Calculated properties

When D88 Ti5Si3 is calculated with DFT (r2SCAN) (remark: metallic, and in good metals electrons carry most of the heat), the electronic thermal conductivity by Wiedemann Franz at 300 K is 16.00 W/(m K), the Debye mean of the sound speeds is 5.35 km/s, the highest sound speed in any direction is 8.29 km/s, the lowest sound speed in any direction is 4.59 km/s, the acoustic impedance of a polycrystal is 35.3 MRayl and the least lattice thermal conductivity at 300 K by Cahill's model is 1.25 W/(m K).
When orthorhombic Al2CoY [Cmcm] is calculated with r2SCAN+rVV10 (remark: metallic, and in good metals electrons carry most of the heat), the electronic thermal conductivity by Wiedemann Franz at 300 K (r2SCAN) is 20.00 W/(m K), the Debye mean of the sound speeds is 3.60 km/s, the highest sound speed in any direction is 6.93 km/s, the lowest sound speed in any direction is 2.80 km/s, the acoustic impedance of a polycrystal is 28.2 MRayl and the least lattice thermal conductivity at 300 K by Cahill's model is 0.91 W/(m K).
When hexagonal PtYAs [P63/mmc] is calculated with r2SCAN+rVV10 (remark: metallic, and in good metals electrons carry most of the heat), the electronic thermal conductivity by Wiedemann Franz at 300 K (r2SCAN) is 17.00 W/(m K), the Debye mean of the sound speeds is 2.55 km/s, the highest sound speed in any direction is 4.92 km/s, the lowest sound speed in any direction is 2.17 km/s, the acoustic impedance of a polycrystal is 44.1 MRayl and the least lattice thermal conductivity at 300 K by Cahill's model is 0.64 W/(m K).
We ran DFT (r2SCAN) on rock-salt ZrN [Fm-3m] (remark: metallic, and in good metals electrons carry most of the heat) and found that its electronic thermal conductivity by Wiedemann Franz at 300 K is 51.00 W/(m K), its Debye mean of the sound speeds is 5.13 km/s, its highest sound speed in any direction is 8.75 km/s, its lowest sound speed in any direction is 4.16 km/s, its acoustic impedance of a polycrystal is 58.6 MRayl and its least lattice thermal conductivity at 300 K by Cahill's model is 1.39 W/(m K).